Calculated properties

Task: estimate the MACE-MPA-0 (machine-learned potential) result for CaF2-type platinum dialuminide.
Answer: incompressibility 117 GPa